Computed values

formula; space group; case; functional; result
Sn2GeSi9; No. 157; -; PBE; enthalpy of formation 0.1 eV/atom
ZrTiSe4; -; isolated sheet; r2SCAN+SOC; electron work function 5.5 eV